Calculated properties

According to PBEsol on r²SCAN geometries, N on O's site (2.1 Å into the amorphous HfO2 from the electrode's outer plane; nearest its centre are N at 0.0 Å, Ta at 1.8 Å and Hf at 2.1 Å) in a stack of TaN(001)/a-HfO2/TaN(001) stack with 4.8 extra O atoms per nm² (remark: atoms' shifts narrowly missed their lab check; one small model of the interface; the stack has a lower, rebuilt form; includes a wider rearrangement of the stack) has an initial-state shift in the 1s binding energy of one oxygen atom caused by the defect centered 3.0 Å away of -0.12 eV, a defect-induced N 1s XPS binding energy shift in the initial-state approximation for the one atom of the lower-valued of 2 types located 3.1 Å from the center of the defect of -0.27 eV, a defect-induced N 1s core-level binding energy shift (initial-state approximation, single atom at 3.1 Å from the defect centre, higher-valued of 2 groups there) of -0.08 eV, a defect-induced O 1s XPS binding energy shift in the initial-state approximation for the one atom of the lower-valued of 2 types located 3.1 Å from the center of the defect of 0.10 eV, a defect-induced O 1s core-level binding energy shift (initial-state approximation, single atom at 3.1 Å from the defect centre, higher-valued of 2 groups there) of 0.23 eV and an initial-state shift in the 1s binding energy of one nitrogen atom caused by the defect centered 3.2 Å away of 0.35 eV.
At the B3LYP-D4/C-PCM level, the H3PO4-assisted Si-Ge hydrolysis step in aqueous etching of SiGe (modeled by the Si(GeH3)3-GeH3 cluster) (3 further explicit waters, etchant at 1 mol/L, direct path with no adduct) (remark: this method missed its lab check; rough, as its top isn't a saddle; ωB97M-V's barriers for Ge and SiGe are far above those from measured etch rates) shows a Gibbs energy change at 25 °C on going from the structure at the foot of the ωB97M-V barrier to the one at its top of 153.5 kJ/mol.
At the DFT-LDA level, a bilayer of PtSSe (S-Pt-Se from the bottom) in AbC BcA stacking (sites lettered from the bottom, anions in capitals) (remark: not checked against measurements) shows an energy of the valence band top measured from the vacuum level above of -5.123 eV and a CBM vs. vacuum (top surface) of -4.383 eV.
According to harmonic transition-state theory on RPBE//rev-vdW-DF2, OH* dissociation into H* and O* on C-covered Rh(211) (7.5 C atoms nm⁻²) (1.07 nm² cell) (remark: the surface itself rearranges; the search may have missed a lower arrangement of the layer; may include a further rebuilding of the surface) has a lg(k_fwd/s⁻¹) at 200 °C of -0.7, a lg(k_fwd/s⁻¹) at 300 °C of 1.7, a lg(k_fwd/s⁻¹) at 400 °C of 3.3 and a lg(k_rev/s⁻¹) at 300 °C, site-normalised, unit coverages of 3.3.
At the DD-r²SCAN level, V(La)-mediated Sc(La) diffusion in A-type La2O3 (path: the lowest for long-range travel within one plane, charge -3) (remark: a rival form or path lies close; not checked against measurements) shows a migration volume ΔVm = ∂Em/∂P of 6.1 Å^3, a strain derivative of the migration barrier for biaxial strain in the (001) plane (tensile positive) of -106 meV/%, a minimum strain derivative of the migration barrier over orientations, uniaxial stress along [100] (tensile strain positive) of -142 meV/% and a maximum strain derivative of the migration barrier over orientations, uniaxial stress along [100] (tensile strain positive) of 199 meV/%.
According to DFT (r2SCAN), interstitial Be at the threading screw (c-type) dislocation in AlN in P6_3mc (Burgers vector [0001], line along [0001], lowest core structure found, one defect per 10.0 Å of line) (remark: not checked against measurements) has a +2/+1 charge-state transition energy at the dislocation core, referenced to the bulk valence band edge of 1.64 eV, a +1/0 charge-state transition energy at the dislocation core, referenced to the bulk valence band edge of 1.78 eV, a 0/-1 charge-state transition energy at the dislocation core, referenced to the bulk valence band edge of 2.94 eV, a (+2/+1) transition level above the bulk valence band maximum for the defect in bulk material of 3.00 eV and a (+1/0) transition level above the bulk valence band maximum for the defect in bulk material of 3.88 eV.
According to RPBE//rev-vdW-DF2, CH3CH(CH3)OH(ads) → CH3C(CH3)OH(ads) + H(ads) on Ru(0001) at an O precoverage of 9.8 nm⁻² (1.02 nm² cell) (remark: the barrier may be too high, as the path starts above the reactants' lowest state; the barrier may be too low, as DFT didn't follow the whole path) has a forward activation barrier from the adsorbed reactant of 1.85 eV and a saddle-point energy with respect to the gaseous reactant of 1.61 eV.
According to HSE06+D3(BJ), an O vacancy near the interface of amorphous Al2O3 on monolayer MoS2 (2.8 Å into the amorphous Al2O3 from interface 2, at a site bonded to 3 Al) (remark: one site in one model; one charge is only metastable; includes a wider rearrangement of the stack; this method missed its lab check) has a vertical 0 → +1 transition level above the valence band maximum of monolayer MoS2 of 2.06 eV, a reorganization energy in the final charge state, q = 0 → +1 of 0.42 eV and a configuration coordinate displacement ΔQ for the +1/0 transition of 1.9 amu^½ Å.
According to r²SCAN+rVV10, the reaction SiH2Cl2(g) → SiHCl2* + H* (dissociative adsorption; SiHCl2 goes to the Ge atom and H to the Ga atom) at the two atoms of one dimer (bare Ge and bare Ga) on clean Ge(001)-(2×1) (2.56 nm² cell) has a new Si-Ge bond length in the product of 2.37 Å and a new H-Ga bond length in the product of 1.55 Å.
According to r²SCAN+rVV10 with HSE06 band edges + a hydrogenic model with r²SCAN's band mass, a K-for-Sb substitution (K(Sb)) in rhombohedral Sb2Te3 (remark: an unsure finite-size correction; spin-orbit coupling matters here, and is left out; this method missed its lab check) has an acceptor ionization energy (-/0) of 0.00 eV, an Ec − ε(-/0) of 0.43 eV, an ε(2-/-) − Ev of 0.00 eV and an Ec − ε(2-/-) of 0.43 eV.
According to DFT-LDA, ZrO2:(Al,H) in the polar Pca2₁ phase, 6.25% cation-site Al and 3.12% anion-site H (stress-free, one quasi-random Zr30Al2O62H2 cell, lowest unconstrained path found for polarization reversal in 32 formula units) (remark: not checked against measurements) has an energy barrier for polarization reversal of 36.0 meV per formula unit.
According to r²SCAN+rVV10, the etch step (*Si)2(*SiCl)SiCl + ClF(g) → (*Si)2SiClF + *SiCl2 (ClF breaking the Si-Si dimer bond) on silicon (100) surface in the 2×1 reconstruction with one chlorine atom at each end of every dimer (1.18 nm² cell) has a Si-F distance at the transition state (a bond that the reaction forms) of 4.66 Å, a Si-Cl distance at the transition state (a bond that the reaction forms) of 3.12 Å, a scissile F–Cl bond length in the transition structure of 1.66 Å and a scissile Si–Si bond length in the transition-state geometry of 2.54 Å.
At the DFT (r2SCAN) level, an O atom (bonded to 1 In and 2 Ga; to 1 In, 2 Ga and 1 Zn without the defect; 2.57 Å from the defect) at an O vacancy with one H 3.4 Å away (charge -1; as H on metal; the missing O was bonded to 2 Ga and 2 Zn; the metals nearest to the vacant site are Zn at 1.3 Å, Zn at 1.6 Å, Ga at 2.3 Å, In at 2.8 Å and Ga at 3.2 Å) in amorphous InGaZnO4 cooled from the melt at 3 K/ps (remark: not checked against measurements; a learned potential made the glass; it may ionize in a larger cell; metals trap two of the electrons, and in HSE06 such forms are almost never as stable as charge +1; without the cell's charged background, about 0.2 eV higher per unit of positive charge; with the core hole its sign may differ) shows an O 1s binding energy shift in the initial-state approximation, relative to the O mean in the pristine film of -0.17 eV and an initial-state oxygen 1s core-electron binding energy minus that of the same atom without the defect of -0.18 eV.
According to r²SCAN+rVV10, the reaction Ti(NMe2)4 → Ti(NMe2)3* + NMe2* (dissociative adsorption) on clean monoclinic ZrO2 (-111) surface (1.33 nm² cell) has a change in the supercell dipole normal to the surface (positive outward), products adsorbed vs. before the step of 0.75 e Å.
At the DFT (r2SCAN) level, Co on Ta's site in B-Ta2O5 in C2/c (remark: this charge state isn't settled) shows a Q_Bader(Co), q = +3 of 1.77 e, a Q_Bader(Co), q = -1 of 1.85 e, a Q_Bader(Co), q = -2 of 1.73 e and a Q_Bader(Co), q = -4 of 1.29 e.
At the r²SCAN with semicore states level, a Ga atom (bonded to 5 O at 1.85 to 2.00 Å) in amorphous In-Ga-Zn oxide (In:Ga:Zn = 3:1:1) (defect-free, quenched sample 7) (remark: such values missed their lab check; a learned potential made the glass) shows a gallium-71 quadrupolar coupling C_Q of -26.8 MHz.
According to optB86b-vdW on r²SCAN geometries, Au diffusion via vacancies in MoP in P-6m2 (on Mo's site, paired with a vacancy of Mo) (remark: not checked against measurements; a structure wasn't relaxed in its final electronic state; a saddle isn't fully relaxed; activation energies built on it missed their lab check) has an Em in the (001) plane of 3.90 eV, an Em (3D), upper bound of 5.50 eV and a highest transition-state energy among the impurity hops, referenced to the ground-state impurity–vacancy complex of 0.26 eV.
According to transition-state theory with Eckart tunneling on ωB97M-V//ωB97X-D3(BJ), the gas-phase abstraction Ru(cymene)(chd) + CH3 → Ru(cyclo[CH2CHCHCHCHCH])(cymene) + CH4 (chd: 1,3-cyclohexadiene, cymene: p-cymene) (remark: not checked against measurements) has a log10 of the per-collision reaction probability at 100 °C in the high-pressure limit of -8.5, a log10 of the per-collision reaction probability at 200 °C in the high-pressure limit of -7.8, a log10 of the per-collision reaction probability at 300 °C in the high-pressure limit of -7.2 and a log10 of the per-collision reaction probability at 400 °C in the high-pressure limit of -6.8.
At the r²SCAN+rVV10 level, Si-Ti co-doped Pbcn HfO2 (6.25 cat.% Si, 6.25 cat.% Ti) (stress-free, one quasi-random Hf28Si2Ti2O64 cell) (remark: not checked against measurements) shows a short lattice constant of the pseudocubic cell of 4.857 Å, an intermediate pseudocubic lattice constant of 5.119 Å and a longest edge of the pseudocubic cell of 5.597 Å.
According to DFT (r2SCAN), the 13 O atoms (those within 4 Å of the defect) at an O vacancy (charge 0; the missing O was bonded to 2 In and 2 Ga; nearest metals Ga at 1.6 Å, In at 2.0 Å, In at 2.2 Å, Ga at 2.2 Å and Zn at 3.5 Å) in amorphous indium gallium zinc oxide with an atomic ratio of In:Ga:Zn = 2:3:1 (remark: not checked against measurements; a learned potential made the glass) has an average O 1s XPS binding-energy shift (initial-state approximation, referenced to the same atoms without the defect) of 0.05 eV.
At the r²SCAN+rVV10 level, H2O2 adsorbed on bare Ta(110) (coverage 0.81 per nm², reacted: split into 2 × OH (on Ta), 1 O-O bond opened) shows a closest bonding distance of adsorbate O to surface Ta of 2.18 Å.
At the DFT (r2SCAN) level, an O atom (bonded to 4 Zn; 2.69 Å from the defect) at an O vacancy with one H 2.6 Å away (charge -1; as H on metal; the missing O was bonded to 4 Zn; the metals nearest to the vacant site are Zn at 1.5 Å, Zn at 1.6 Å, Zn at 1.8 Å, Zn at 2.1 Å and Zn at 3.5 Å) in amorphous Ga-Zn-O with Ga:Zn = 1:2 (remark: such values missed their lab check; a learned potential made the glass; metals trap two of the electrons, and in HSE06 such forms are almost never as stable as charge +1) shows an oxygen-17 quadrupolar coupling C_Q of -3.14 MHz and an EFG asymmetry parameter η of 0.53.
At the DFT (r2SCAN) level, IrAl (CsCl prototype), Σ5 (310)[001] symmetric tilt GB, Zn on Ir site (one solute atom per 0.85 nm²) (remark: not checked against measurements) shows a Rice-Wang change in work of separation per solute atom, solute at its most stable site on either fracture surface (negative if embrittling) of -1.07 eV, a ΔW_sep per unit area with the solute on its preferred fracture surface, at the most stable site of -0.20 J/m^2 and a free-surface segregation energy ΔE_seg^FS in IrAl, relative to the solute on a substitutional bulk site, for the most stable site on either fracture surface (negative = segregation favored) of -2.15 eV.
At the TASK level, an O vacancy near the interface of amorphous La2O3 on amorphous HfO2 (4.5 Å into the amorphous La2O3 from interface 2, at a site bonded to 4 La) (remark: one site in one model; shallow levels aren't counted; a lower structure may be missing) shows a q(EF = E_VBM), a-La2O3 of 2 e and a charge state of lowest formation energy at the conduction band minimum of amorphous La2O3 of 0.00 e.
At the r²SCAN on r²SCAN+rVV10 geometries level, the adsorbed product of the step (O)2Ti(NMe2)2* + H2O → (O)2Ti(NMe2)(OH)* + HNMe2 (earlier: Ti(NMe2)4 binds at O-H and loses NMe2 as HNMe2, then the grafted group loses NMe2 as HNMe2 to another O-H) on hydroxylated anatase TiO2(001) surface (4.7 terminal OH/nm²) (coverage 0.78 per nm²) (remark: the real surface's full reconstruction is left out; one NMe2 had taken a further hydrogen beforehand, which the equation doesn't show; the product may have lower forms) shows a vacuum level (VL) shift due to the adsorbate, referenced to the adsorbate-free surface of -1.13 eV.
According to PBEsol on r²SCAN geometries, Rh diffusion via vacancies in Ni2Al3 in P-3m1 (on Ni's site, paired with a vacancy of Ni) (remark: not checked against measurements; activation energies built on it missed their lab check) has an Em in the (001) plane of 2.67 eV, an Em (3D), upper bound of 2.74 eV and a highest transition-state energy among the impurity hops, referenced to the ground-state impurity–vacancy complex of 2.74 eV.
At the DFT (r2SCAN) level, an O atom (bonded to 3 Ga; 3.16 Å from the defect) at an O vacancy (charge 0; the missing O was bonded to 3 Ga; nearest metals Ga at 1.7 Å, Ga at 2.2 Å, Ga at 2.2 Å, Ga at 3.4 Å and Ga at 3.5 Å) in amorphous In-Ga-O with In:Ga = 1:5 (remark: such values missed their lab check; a learned potential made the glass; includes a lasting rearrangement of the glass) shows an oxygen-17 quadrupolar coupling C_Q of 5.46 MHz and an EFG asymmetry parameter η of 0.36.
According to PBE0-D3(BJ)/SMD//B3LYP-D4 with no outer waters, the aqueous conversion of [Mg(C5H7O2)(OH)(H2O)3] (octahedral, singlet, ligand bound by 2 carbonyl O) to [Mg(C5H7O2)(OH)(H2O)2] (trigonal bipyramidal, singlet, ligand bound by 2 carbonyl O) (balanced by liquid water; ligand, in any protonation state: acetylacetonate) (remark: not checked against measurements) has a standard Gibbs free energy change at 25 °C of -1.6 kJ/mol.
At the optB86b-vdW on r²SCAN geometries level, interstitial Cr in NbSi2 in P6222 (remark: not checked against measurements) shows a solution energy of Cr relative to bulk Cr of 2.62 eV.
At the DFT (r2SCAN) level, a (100) slab of SiC in F-43m (19.6 Å slab, cut between atomic planes 1.09 Å apart, with Si outermost on one side and C on the other, reconstructed in a cell of 4.35 × 4.35 Å, on the side cut with Si outermost, for the Si atom 2.18 Å below the outermost atom) (remark: may depend on the slab's thickness) shows a net Bader charge of 2.75 e and a closest Si-C contact of 1.881 Å.
At the r²SCAN+rVV10 level, the reaction O-H* + BF3 → O-BF2* + HF (first ligand exchange) on hydroxylated Al2O3(0001) of the α phase, with 15.3 bridging OH groups per nm² (1.37 nm² cell) (remark: this method missed its lab check on barriers; a higher saddle may lie on the way) shows a ΔE‡ relative to the adsorbed reactants of 1.26 eV, an energy of the activated complex with the isolated reactants taken as zero of -0.30 eV, an Ea,rev from an intermediate of 0.95 eV and an overall Ea (max. rise from any state to a later state, incl. desorption) of 1.39 eV.
According to r²SCAN with HSE06 band edges, Ag on Hf's site in HfZrO4 in Cmmm (with the pure elements as reservoirs) (remark: not checked against measurements) has a formation energy (EF = Eg/2) of 10.85 eV and a stable charge state q at midgap EF of -3 e.